DFT results

- Sn(101)/HfSiO4(100) junction: r²SCAN+rVV10 shortest distance across 2.27 Å, interface dipole -0.350 eV
- Pd(110)/InGaO3(11-20) junction, coincidence cell 2: r²SCAN+rVV10 shortest distance across 2.13 Å, interface dipole 0.252 eV
- P6/mmm YSi2(11-20) on R-3m CuGaO2(01-12): r²SCAN+rVV10 shortest distance across 1.89 Å, interface dipole -0.125 eV
- Sb(0001)/GeS(100) junction: r²SCAN+rVV10 shortest distance across 3.37 Å, interface dipole -0.0545 eV
- V2AlC(0001)/Ge2Sb2Te5(0001) junction: r²SCAN+rVV10 shortest distance across 2.55 Å, interface dipole 0.775 eV
- V8N(110)/PbZrO3(001) junction: r²SCAN+rVV10 shortest distance across 1.90 Å, interface dipole 1.27 eV
- Fm-3m NbN(100) on Cc Ga2Se3(010): r²SCAN+rVV10 shortest distance across 2.68 Å, interface dipole -1.73 eV
- NdS(100)/RbLuSe2(10-11) junction: r²SCAN+rVV10 shortest distance across 3.05 Å, interface dipole 0.565 eV